Simulation summary

Crystal	Space group	Functional	Remark	Formation energy referenced to the I-42d phases of MgSiP2 and BeSiP2 [meV per atom]
BeMgSi2P4	I-4, No. 82	GGA-PBEsol	doubtful: the cell and its end members may not have kept one structure	52.20